Relaxed structures from a DFT study of one H2O molecule in amorphous Hf2Si2O5N2

They can include metastable forms, forms that only their symmetry keeps from distorting, and reference structures, such as a clean host or a free molecule. Many lattices were held, and may come from another functional. Learned potentials proposed many of the starting structures, and made any amorphous part.

A cell of the film with one added H2O (2 H, 20 Hf, 20 N, 51 O and 20 Si atoms), relaxed in r2SCAN+rVV10:
113
Lattice="10.8754 -0.0649 -0.2074 -0.0651 11.0764 -0.2528 -0.2066 -0.2568 11.6955" pbc="T T T"
Si 6.752 6.018 -0.09
N 5.255 6.934 -0.128
Si 10.183 3.802 0.025
N 9.981 5.515 0.328
O 8.597 10.683 0.291
N 0.98 3.44 0.554
N 2.889 9.201 0.589
O 8.956 2.987 0.692
O 2.989 4.997 0.679
Hf 6.991 2.792 0.802
Hf 1.296 1.3 0.949
N 0.684 7.806 0.959
Hf 4.895 8.632 1.103
O 6.603 0.822 1.155
Hf 4.764 5.303 1.578
O 6.975 8.689 1.562
Si 1.878 4.343 1.711
N 7.109 5.955 1.669
Si -0.061 6.494 1.685
Si 1.609 9.019 1.681
O 3.059 1.569 1.752
O 5.131 3.178 1.799
O 0.771 10.438 1.752
Hf 7.342 10.597 2.197
O 0.973 5.469 2.414
O 5.192 10.21 2.403
O 4.142 7.251 2.462
O 0.23 1.724 2.603
Si 3.951 2.472 2.714
O 9.951 6.993 2.703
Hf 8.167 7.594 2.856
O 9.018 9.603 2.901
O 7.509 3.444 2.958
N 2.92 3.889 3.042
Si 7.003 5.027 3.127
O 2.115 8.708 3.196
Hf 10.511 0.093 3.311
O 8.603 1.132 3.472
O 5.45 5.103 3.497
O 4.452 1.559 3.935
Si 3.294 7.738 3.855
Si 8.296 2.586 4.13
O 7.968 5.765 4.154
O 6.814 10.464 4.288
Hf 4.78 10.766 4.311
O 9.617 3.401 4.542
Si 2.633 4.69 4.556
N 2.563 6.417 4.647
O 7.776 8.019 4.838
N 4.236 8.762 4.857
O 0.67 0.113 5.176
O 1.205 4.265 5.23
O 7.261 2.504 5.397
Si 7.63 9.532 5.372
Si 10.547 4.27 5.562
O 3.665 4.147 5.699
N 10.306 5.924 5.933
N 9.009 10.166 6.017
Hf 8.282 6.323 6.205
O 5.953 6.264 6.278
O 5.005 0.512 6.418
Hf 1.485 6.705 6.454
Hf 5.02 8.005 6.643
Hf 0.103 10.453 6.642
O 6.628 9.457 6.677
Si 7.282 3.085 6.933
O 8.01 4.506 6.925
O 10.568 3.379 6.955
N 1.213 8.66 7.006
Hf 4.607 5.008 7.138
N 3.448 6.818 7.427
O 5.846 3.322 7.699
O 3.955 9.691 7.659
O 8.1 1.965 7.791
H 0.651 4.467 7.819
Hf 8.08 -0.049 7.929
Si 4.78 0.116 7.932
O 8.123 7.375 7.911
O 10.16 0.45 8.101
Si 2.349 9.342 8.075
O 1.146 5.248 8.235
O 1.836 -0.15 8.315
Hf 10.281 2.394 8.633
O 6.133 -0.03 8.81
O 3.903 1.21 8.791
H 0.423 5.727 8.764
O 5.652 7.317 8.752
N 3.973 4.727 9.17
N 1.387 2.433 9.262
Si 7.22 7.481 9.271
Si 2.332 1.056 9.469
O 10.313 6.495 9.565
N 2.544 8.706 9.636
Hf 3.84 6.755 9.657
Hf 5.132 3.078 9.827
O 8.456 -0.096 9.853
N 9.659 3.826 10.005
O 7.175 8.866 10.065
Hf 2.217 4.07 10.326
Si 9.293 5.502 10.38
O 2.045 6.183 10.435
N 7.693 6.193 10.37
O 10.401 9.312 10.356
O 6.446 1.705 10.648
Hf 0.767 7.79 10.655
Hf 6.574 10.715 10.674
O 3.536 2.705 10.837
Si 9.493 10.572 10.765
N 2.339 0.223 10.93
Si 3.046 9.85 10.899
O 4.724 9.784 11.041
O 10.436 0.845 11.079
N 5.943 4.168 11.444

A cell of the film with one added H2O (2 H, 20 Hf, 20 N, 51 O and 20 Si atoms), relaxed in r2SCAN+rVV10:
113
Lattice="10.8754 -0.0649 -0.2074 -0.0651 11.0764 -0.2528 -0.2066 -0.2568 11.6955" pbc="T T T"
N 5.204 6.909 -0.163
Si 6.709 6.006 -0.086
Si 10.18 3.806 0.034
O 8.536 10.64 0.318
N 9.958 5.514 0.363
N 2.859 9.173 0.548
N 0.982 3.429 0.587
O 8.953 2.981 0.689
O 2.918 5.089 0.723
Hf 6.987 2.794 0.804
Hf 1.31 1.263 1.048
N 0.723 7.755 0.994
O 6.568 0.83 1.133
Hf 4.888 8.642 1.051
Si 10.791 6.414 1.518
Hf 4.742 5.297 1.569
O 6.942 8.702 1.553
N 7.078 5.969 1.665
Si 1.617 9.011 1.692
O 3.114 1.518 1.767
O 5.138 3.189 1.806
Si 1.846 4.353 1.75
O 0.746 10.406 1.802
Hf 7.312 10.619 2.182
O 4.189 7.263 2.426
O 5.122 10.218 2.362
O 0.901 5.423 2.485
O 0.297 1.699 2.719
Si 3.972 2.463 2.716
O 9.932 7.026 2.723
Hf 8.147 7.633 2.863
O 8.986 9.615 2.88
O 7.515 3.47 2.971
N 2.92 3.867 3.031
Si 6.981 5.041 3.117
O 2.195 8.738 3.19
Hf 10.496 0.08 3.417
O 8.602 1.167 3.446
O 5.429 5.116 3.493
Si 3.369 7.746 3.817
O 4.491 1.587 3.952
Si 8.331 2.616 4.139
O 7.935 5.8 4.149
O 6.739 10.428 4.232
Hf 4.732 10.761 4.28
O 9.639 3.475 4.54
Si 2.686 4.689 4.534
N 2.622 6.417 4.559
O 7.913 8.074 4.871
N 4.294 8.726 4.865
O 0.753 0.028 5.203
O 1.26 4.342 5.245
Si 7.665 9.618 5.323
O 7.302 2.5 5.41
O 3.728 4.126 5.65
Si 10.609 4.293 5.598
N 8.972 10.504 5.785
N 10.36 5.951 6
Hf 8.292 6.269 6.165
O 5.96 6.256 6.279
Hf 1.528 6.781 6.298
O 4.96 0.465 6.404
Hf 5.047 8.001 6.648
O 6.723 9.428 6.672
Hf 0.044 10.435 6.673
O 10.617 3.372 6.92
O 8.031 4.485 6.925
N 1.307 8.696 6.874
Si 7.313 3.049 6.956
Hf 4.62 4.967 7.126
N 3.402 6.752 7.388
O 5.864 3.307 7.701
O 3.993 9.668 7.692
O 8.126 1.964 7.845
Hf 8.178 -0.101 7.948
Si 4.797 0.112 7.936
O 8.057 7.263 7.921
H 9.05 8.316 7.938
O 9.56 9.207 8.014
Si 2.365 9.329 8.032
O 10.22 0.554 8.083
O 1.837 -0.172 8.308
Hf 10.29 2.496 8.576
O 6.176 -0.01 8.775
O 3.905 1.186 8.819
O 5.596 7.267 8.755
H 9.916 9.224 8.974
N 3.926 4.663 9.144
N 1.398 2.426 9.303
Si 7.149 7.432 9.294
Si 2.304 1.019 9.466
Hf 3.768 6.674 9.618
N 2.502 8.667 9.6
O 10.178 6.646 9.655
Hf 5.114 3.057 9.832
O 8.481 0.001 9.928
N 9.684 3.871 10.02
O 7.187 8.88 9.961
O 1.904 6.062 10.248
Hf 2.182 3.97 10.442
Si 9.276 5.534 10.412
N 7.644 6.176 10.392
O 10.376 9.333 10.399
O 6.437 1.708 10.646
Hf 6.566 10.731 10.643
Hf 0.766 7.734 10.682
N 2.312 0.202 10.933
O 3.568 2.698 10.934
Si 3.019 9.825 10.861
Si 9.467 10.605 10.855
O 4.706 9.772 10.989
O 10.44 0.829 11.246
N 5.923 4.154 11.447

A cell of the film with one added H2O (2 H, 20 Hf, 20 N, 51 O and 20 Si atoms), relaxed in r2SCAN+rVV10:
113
Lattice="10.8754 -0.0649 -0.2074 -0.0651 11.0764 -0.2528 -0.2066 -0.2568 11.6955" pbc="T T T"
N 6.208 4.397 -0.216
N 5.256 6.87 -0.199
Si 6.787 6.008 -0.111
Si 10.236 3.794 0.018
N 9.985 5.5 0.335
O 8.588 10.675 0.265
N 1.038 3.413 0.567
N 2.936 9.175 0.572
O 9.017 2.95 0.666
Hf 7.056 2.757 0.801
O 2.973 5.047 0.761
Hf 1.321 1.244 0.946
N 0.766 7.727 0.934
Hf 4.943 8.597 0.981
O 6.6 0.803 1.132
Hf 4.821 5.253 1.528
O 7 8.709 1.543
Si 1.645 8.981 1.645
N 7.149 6.016 1.655
Si -0.039 6.465 1.688
O 3.09 1.476 1.785
O 5.173 3.134 1.808
Si 1.883 4.312 1.774
O 0.797 10.395 1.764
Hf 7.349 10.589 2.16
O 5.156 10.17 2.327
O 4.236 7.238 2.369
O 0.927 5.399 2.469
O 0.236 1.706 2.577
Si 4 2.402 2.711
O 9.998 7.053 2.688
O 7.642 3.522 2.899
Hf 8.206 7.624 2.857
O 9.033 9.661 2.878
N 2.923 3.785 3.069
Si 7.058 5.076 3.109
O 2.186 8.674 3.155
Hf 10.529 0.1 3.321
O 5.495 5.093 3.445
O 8.668 1.246 3.648
Si 3.389 7.692 3.744
O 4.562 1.506 3.927
Si 8.572 2.825 4.079
O 8.005 5.805 4.168
O 6.78 10.379 4.224
Hf 4.725 10.631 4.195
O 9.963 3.607 4.301
N 2.701 6.366 4.515
Si 2.811 4.651 4.556
O 7.89 8.048 4.844
N 4.266 8.679 4.813
O 0.691 0.115 5.18
H 7.306 1.106 5.446
O 7.685 3.092 5.426
Si 7.599 9.529 5.409
O 1.449 4.418 5.454
O 3.904 4.068 5.605
Si 10.724 4.342 5.565
N 10.424 5.975 5.975
N 8.978 10.201 6.05
Hf 1.572 6.768 6.244
H 5.89 0.943 6.286
O 6.942 1.034 6.341
O 5.989 6.231 6.252
Hf 8.373 6.387 6.259
O 4.67 0.409 6.4
Hf 5.013 7.936 6.612
O 6.502 9.37 6.597
Hf 0.096 10.471 6.64
O 10.562 3.341 6.818
N 1.244 8.691 6.908
Si 7.505 3.279 7.062
Hf 4.691 4.934 7.13
O 8.11 4.747 7.293
N 3.384 6.687 7.379
O 5.975 3.338 7.692
O 3.959 9.587 7.71
Hf 8.156 0.173 7.882
O 8.109 7.492 7.899
Si 4.731 0.02 7.961
O 8.309 2.219 8.009
O 10.226 0.559 8.066
Si 2.325 9.298 8.058
O 1.854 -0.176 8.306
Hf 10.396 2.537 8.556
O 6.159 -0.019 8.724
O 5.628 7.236 8.708
O 3.932 1.143 8.857
N 4.004 4.636 9.156
N 1.497 2.44 9.279
Si 7.194 7.458 9.254
Si 2.339 1.006 9.464
O 10.222 6.556 9.555
Hf 3.803 6.65 9.597
N 2.496 8.64 9.614
O 8.475 -0.211 9.806
Hf 5.194 3.047 9.845
N 9.77 3.846 10.012
O 7.081 8.797 10.122
O 1.966 6.024 10.254
N 7.691 6.153 10.329
Si 9.312 5.496 10.363
O 10.436 9.279 10.393
Hf 2.266 3.962 10.462
O 6.541 1.691 10.626
Hf 0.73 7.704 10.603
Hf 6.594 10.688 10.623
Si 9.507 10.538 10.747
N 2.329 0.183 10.922
Si 3.031 9.802 10.862
O 3.662 2.686 10.957
O 4.712 9.778 10.957
O 10.45 0.802 11.104

A cell of the film with one added H2O (2 H, 20 Hf, 20 N, 51 O and 20 Si atoms), relaxed in r2SCAN+rVV10:
113
Lattice="10.8754 -0.0649 -0.2074 -0.0651 11.0764 -0.2528 -0.2066 -0.2568 11.6955" pbc="T T T"
N 5.155 6.923 -0.153
Si 6.663 6.025 -0.102
Si 10.13 3.776 0.016
N 9.915 5.491 0.296
O 8.514 10.621 0.323
N 0.937 3.414 0.57
O 8.923 2.958 0.711
O 2.893 5.063 0.702
N 2.907 9.257 0.655
Hf 6.949 2.8 0.812
N 0.695 7.745 0.844
Hf 1.282 1.241 1.044
Hf 4.885 8.654 1.094
O 6.548 0.838 1.164
Si 10.764 6.427 1.417
Hf 4.707 5.31 1.578
O 6.959 8.724 1.556
Si 1.56 8.981 1.63
O 3.094 1.527 1.729
Si 1.804 4.347 1.731
N 7.034 5.999 1.656
O 0.675 10.375 1.74
O 5.097 3.197 1.815
Hf 7.322 10.644 2.226
O 0.87 5.455 2.422
O 4.164 7.264 2.447
O 5.188 10.216 2.434
O 9.909 7.067 2.613
Si 3.924 2.461 2.711
O 0.391 1.681 2.784
O 7.47 3.504 2.921
Hf 8.124 7.638 2.855
N 2.868 3.871 3.029
O 8.971 9.641 2.971
Si 6.953 5.075 3.112
O 2.051 8.598 3.128
Hf 10.541 0.047 3.43
O 8.579 1.207 3.365
O 5.403 5.126 3.499
Si 3.279 7.741 3.804
O 4.418 1.571 3.951
Si 8.325 2.663 4.053
O 7.933 5.803 4.138
O 6.79 10.505 4.344
Hf 4.74 10.776 4.326
O 9.588 3.598 4.444
Si 2.635 4.682 4.541
N 2.579 6.406 4.59
O 0.799 10.515 4.786
O 7.713 8.021 4.851
N 4.169 8.763 4.855
O 7.313 2.525 5.346
O 1.206 4.325 5.256
Si 7.554 9.519 5.422
O 10.18 1.178 5.474
Si 10.544 4.334 5.566
O 3.668 4.098 5.655
H 9.294 0.886 5.779
H 10.4 2.06 5.959
N 10.319 5.948 6.046
N 8.942 10.09 6.123
Hf 8.233 6.307 6.211
O 5.885 6.24 6.29
Hf 1.465 6.792 6.324
O 4.915 0.507 6.438
Hf 4.932 7.977 6.64
Hf 0.086 10.432 6.605
O 6.516 9.422 6.694
O 10.507 3.244 6.81
Si 7.261 3.059 6.9
O 7.996 4.484 6.929
Hf 4.555 4.952 7.133
N 1.157 8.656 7.059
N 3.321 6.736 7.405
O 8.057 1.902 7.734
O 5.825 3.296 7.668
O 3.9 9.67 7.692
O 8 7.349 7.878
Hf 8.049 -0.108 8.034
Si 4.725 0.102 7.953
O 10.125 0.458 8.143
Si 2.291 9.338 8.113
O 1.788 -0.15 8.308
Hf 10.244 2.421 8.595
O 6.084 -0.014 8.825
O 3.847 1.201 8.816
O 5.533 7.308 8.751
N 3.907 4.665 9.156
Si 7.118 7.473 9.248
N 1.34 2.431 9.282
Si 2.269 1.033 9.479
O 10.108 6.51 9.522
Hf 3.73 6.687 9.643
N 2.468 8.666 9.663
Hf 5.087 3.056 9.833
O 8.423 -0.001 9.949
N 9.57 3.783 9.996
O 7.142 8.907 9.952
O 1.855 6.045 10.193
N 7.583 6.183 10.35
O 10.31 9.293 10.339
Hf 2.156 3.984 10.431
Si 9.188 5.473 10.351
Hf 0.603 7.72 10.52
O 6.405 1.704 10.659
Hf 6.521 10.727 10.702
Si 9.442 10.552 10.836
N 2.278 0.199 10.932
O 3.527 2.681 10.906
Si 2.993 9.829 10.914
O 4.684 9.781 11.018
O 10.407 0.791 11.236
N 5.888 4.162 11.448

A cell of the film with one added H2O (2 H, 20 Hf, 20 N, 51 O and 20 Si atoms), relaxed in r2SCAN+rVV10:
113
Lattice="10.6183 -0.4815 -0.1056 -0.5127 11.6139 -0.2839 -0.089 -0.2561 11.6091" pbc="T T T"
Si 7.15 9.534 -0.21
O 2.128 4.393 -0.089
O 1.243 11.421 -0.057
Hf 5.938 0.925 0.058
Hf 1.277 7.521 0.094
N 10.357 2.769 0.322
O 7.457 2.18 0.472
N 6.121 10.673 0.55
O 3.755 11.34 0.685
Si 2.913 0.676 0.936
O 4.46 3.935 0.887
Si 0.829 4.425 0.913
Si 5.568 5.132 0.928
O 8.358 9.242 0.943
O 0.54 9.157 1.096
O 0.341 5.963 1.216
O 4.276 8.82 1.437
Si 4.772 10.33 1.527
O 6.819 4.491 1.733
O 5.051 6.356 1.824
O 9.192 0.145 1.907
Si 7.104 2.905 1.874
O 2.464 7.075 2.025
Hf 9.909 1.927 2.219
O 5.783 1.999 2.231
Si 8.415 10.284 2.229
Si 4.032 7.512 2.38
N 2.686 1.23 2.507
N 1.281 4.048 2.497
Si 0.39 9.229 2.706
O 9.912 9.963 2.883
O 8.307 2.816 2.97
O 4.679 10.956 3.05
Si 2.039 2.714 3.231
O -0.319 7.805 3.196
O 7.248 10.08 3.28
Hf 1.027 5.993 3.414
N 1.731 9.859 3.485
Hf 4.582 1.447 3.728
N 0.587 1.952 3.844
N 3.489 3.184 4.04
N 4.443 7.799 3.99
H 7.551 4.253 4.095
O 7.77 6.971 4.141
Hf 1.453 0.119 4.28
Si 9.335 6.875 4.466
O 6.75 4.503 4.597
N 10.022 5.318 4.718
O 1.775 7.383 4.743
Hf 6.117 10.97 4.711
Hf 5.91 6.589 4.834
O 5.995 1.203 5.017
Hf 2.899 9.061 4.962
O 1.856 4.892 5.163
O 3.076 0.715 5.346
H 6.633 3.891 5.347
Si 3.311 4.115 5.435
O -0.251 11.269 5.529
O 9.798 7.955 5.583
O 8.319 0.026 5.778
N 4.542 5.226 5.833
N 4.672 10.048 5.974
Hf 9.887 3.679 6.162
Si 9.786 0.21 6.384
O 10.258 1.737 6.415
Hf 1.483 6.515 6.558
O 1.741 9.714 6.615
O 2.957 3.061 6.666
N 6.037 7.475 6.689
Si 3.17 1.452 6.855
N 3.382 7.667 6.942
Si 4.829 8.626 6.871
O 8.194 3.641 7.119
Hf -0.218 9.66 7.123
Si 4.324 6.142 7.255
O 4.616 1.155 7.472
O 9.29 10.97 7.516
N 0.253 5.15 7.689
O 2.004 0.916 7.819
O 2.831 5.513 7.798
O 6.779 10.238 7.81
O 0.766 7.831 7.961
O 8.812 7.84 8.149
Hf 5.325 -0.415 8.405
O 4.703 9.054 8.508
O 5.252 5.87 8.585
Hf 6.981 8.415 8.707
Hf 2.48 8.972 8.702
Si 8.019 3.486 8.775
Hf 9.911 6.247 8.946
O 6.409 3.486 9.064
O 0.571 10.127 9.14
O 3.035 10.903 9.106
Hf 1.782 4.455 9.161
Hf 8.442 -0.064 9.302
N 8.838 2.104 9.352
O 8.562 4.907 9.389
O 1.006 2.636 9.64
Si 5.321 4.569 9.582
N 6.435 0.413 9.848
Hf 1.808 0.577 9.757
N 3.786 3.872 9.765
N 8.078 9.786 10.121
O 0.862 5.893 10.178
N 10.359 0.117 10.395
Si 10.172 1.819 10.361
O 2.464 8.085 10.436
O -0.436 8.023 10.624
O 6.396 8.018 10.624
Hf -0.541 10.091 10.933
O 5.837 5.202 11.009
N 3.275 1.522 11.298
Si 3.41 3.218 11.274

A cell of the film with one added H2O (2 H, 20 Hf, 20 N, 51 O and 20 Si atoms), relaxed in r2SCAN+rVV10:
113
Lattice="10.6183 -0.4815 -0.1056 -0.5127 11.6139 -0.2839 -0.089 -0.2561 11.6091" pbc="T T T"
Si 7.155 9.601 -0.273
O 2.16 4.409 -0.089
O 1.205 11.433 -0.045
Hf 5.95 0.973 0.118
Hf 1.275 7.543 0.087
N 10.418 2.733 0.381
O 7.452 2.252 0.549
N 6.145 10.699 0.559
O 3.756 11.323 0.647
O 8.429 9.327 0.831
Si 2.913 0.664 0.921
O 4.505 3.865 0.869
Si 0.879 4.415 0.941
Si 5.56 5.111 0.957
O 0.513 9.137 1.109
O 0.373 5.955 1.213
O 4.291 8.8 1.383
Si 4.779 10.311 1.475
O 6.779 4.525 1.845
O 4.979 6.326 1.826
Si 7.139 2.95 1.983
O 9.084 0.161 2.072
O 2.454 7.12 2.054
Si 8.38 10.232 2.223
Hf 9.906 1.912 2.264
O 5.859 2.004 2.377
Si 4.031 7.536 2.373
N 2.751 1.215 2.506
N 1.397 4.085 2.51
Si 0.356 9.203 2.717
O 9.877 9.936 2.891
O 8.376 2.876 3.031
O 4.678 10.915 3.01
Si 2.114 2.714 3.215
O -0.359 7.771 3.206
O 7.174 9.789 3.161
Hf 1.09 6.013 3.4
N 1.71 9.85 3.468
Hf 4.621 1.38 3.788
N 0.649 1.976 3.829
N 3.579 3.148 4.029
N 4.457 7.869 3.976
Hf 1.457 0.117 4.237
O 7.773 6.652 4.215
Si 9.35 6.817 4.507
Hf 6.092 10.732 4.621
N 10.164 5.342 4.842
O 1.74 7.44 4.756
Hf 5.889 6.689 4.875
Hf 2.857 9.084 4.977
O 6.036 1.01 5.083
O 2.045 4.992 5.068
O 3.057 0.696 5.348
Si 3.407 4.113 5.393
O 8.369 -0.23 5.513
O 9.695 8.011 5.545
O -0.193 11.279 5.521
N 4.687 5.19 5.82
N 4.621 10.043 5.975
Hf 9.788 3.685 6.193
Si 9.723 0.141 6.275
O 10.021 1.711 6.319
H 6.84 1.248 6.527
Hf 1.447 6.454 6.523
O 2.918 3.079 6.598
O 1.734 9.714 6.626
N 6.109 7.595 6.659
Si 3.067 1.47 6.845
N 3.411 7.611 6.932
Si 4.81 8.638 6.891
Hf -0.247 9.664 7.105
O 8.163 3.797 7.218
Si 4.303 6.083 7.252
O 9.211 10.964 7.439
O 4.467 1.204 7.543
O 7 1.173 7.512
N 0.26 5.089 7.7
O 2.834 5.434 7.736
O 1.864 0.966 7.78
O 6.748 10.227 7.783
H 6.527 1.947 7.894
O 0.764 7.815 7.907
O 8.845 7.865 8.135
Hf 5.356 -0.362 8.374
O 4.665 9.096 8.505
O 5.261 5.865 8.568
Hf 7.006 8.454 8.681
Hf 2.466 9.001 8.679
Si 8.063 3.585 8.872
Hf 9.933 6.279 8.945
O 2.995 10.934 9.048
O 6.431 3.491 9.109
O 0.541 10.138 9.109
Hf 8.401 0.039 9.213
Hf 1.78 4.454 9.167
N 8.864 2.196 9.429
O 8.554 5.003 9.501
Si 5.324 4.586 9.603
Hf 1.799 0.577 9.723
O 1.022 2.65 9.674
N 3.801 3.872 9.758
N 6.408 0.357 9.938
N 8.062 9.852 10.043
O 0.887 5.917 10.163
N 10.335 0.13 10.357
Si 10.193 1.829 10.405
O 2.443 8.128 10.428
O -0.429 8.042 10.609
O 6.401 8.064 10.599
Hf 10.034 9.639 10.801
O 5.838 5.206 11.039
N 3.262 1.511 11.283
Si 3.42 3.2 11.261

A cell of the film with one added H2O (2 H, 20 Hf, 20 N, 51 O and 20 Si atoms), relaxed in r2SCAN+rVV10:
113
Lattice="10.6183 -0.4815 -0.1056 -0.5127 11.6139 -0.2839 -0.089 -0.2561 11.6091" pbc="T T T"
Si 7.157 9.54 -0.271
O 2.115 4.377 -0.096
O 1.247 11.405 -0.085
Hf 5.917 0.936 0.012
Hf 1.292 7.54 0.078
O 7.428 2.192 0.393
N 10.389 2.741 0.361
N 6.126 10.669 0.492
O 3.749 11.298 0.64
Si 2.922 0.655 0.901
O 4.438 3.917 0.886
Si 0.844 4.419 0.932
O 8.38 9.24 0.872
Si 5.506 5.145 0.995
O 0.517 9.139 1.109
O 0.376 5.968 1.205
O 4.344 8.759 1.397
Si 4.788 10.294 1.462
O 6.808 4.484 1.691
Si 7.131 2.903 1.814
O 9.177 0.106 1.94
O 5.03 6.28 2.038
O 2.477 7.098 2.066
Hf 9.949 1.873 2.228
O 5.818 1.983 2.2
Si 8.394 10.226 2.208
Si 4.039 7.533 2.426
N 2.704 1.217 2.47
N 1.329 4.063 2.507
Si 0.359 9.203 2.72
O 8.345 2.763 2.871
O 9.871 9.92 2.91
O 4.674 10.914 2.988
Si 2.091 2.714 3.211
O -0.349 7.765 3.204
O 7.185 9.918 3.191
Hf 1.08 6.008 3.403
N 1.709 9.853 3.471
Hf 4.612 1.393 3.663
N 0.647 1.963 3.859
N 3.584 3.163 3.963
N 4.44 7.907 4.021
O 7.786 6.692 4.18
Hf 1.469 0.121 4.268
Si 9.356 6.83 4.506
Hf 6.084 10.836 4.646
Hf 5.903 6.705 4.847
O 1.708 7.446 4.763
O 6.072 1.121 4.927
H 7.174 2.57 4.91
N 10.157 5.349 4.875
O 2.078 5.006 5.034
Hf 2.842 9.077 4.985
O 7.452 3.467 5.216
O 3.117 0.696 5.309
Si 3.442 4.124 5.338
O 9.7 8.03 5.542
O -0.209 11.333 5.544
O 8.328 -0.156 5.638
N 4.706 5.202 5.801
H 6.935 3.614 6.033
N 4.621 10.055 5.981
Hf 9.544 3.716 6.236
Si 9.722 0.191 6.332
O 9.961 1.779 6.379
Hf 1.365 6.408 6.508
O 3.043 3.073 6.55
N 6.16 7.636 6.615
O 1.725 9.73 6.635
Si 3.218 1.475 6.802
N 3.411 7.599 6.928
Si 4.819 8.617 6.855
Hf -0.238 9.655 7.117
Si 4.248 6.053 7.234
O 4.665 1.179 7.417
O 8.098 3.973 7.526
N 0.181 5.097 7.707
O 2.784 5.399 7.694
O 9.775 -0.616 7.774
O 2.041 1 7.789
O 6.775 10.303 7.776
O 0.765 7.805 7.911
O 8.821 7.805 8.144
Hf 5.323 -0.412 8.362
O 5.225 5.859 8.538
O 4.702 9.054 8.484
Hf 6.998 8.466 8.641
Hf 2.473 8.954 8.67
Hf 9.905 6.217 8.97
Si 8.034 3.595 9.133
Hf 1.737 4.435 9.14
O 0.557 10.128 9.108
O 3.02 10.9 9.052
Hf 8.435 -0.025 9.296
O 6.431 3.582 9.447
N 8.839 2.133 9.451
Hf 1.815 0.565 9.713
O 1.005 2.618 9.653
Si 5.256 4.67 9.678
N 6.422 0.433 9.81
N 3.755 3.895 9.754
O 8.682 4.931 9.822
O 0.931 5.93 10.146
N 8.088 9.808 10.07
N 10.37 0.106 10.39
Si 10.193 1.8 10.406
O 2.476 8.131 10.437
O 6.411 8.032 10.546
O -0.393 8.038 10.594
Hf 10.072 9.614 10.816
O 5.604 5.425 11.102
N 3.294 1.506 11.265
Si 3.397 3.211 11.257
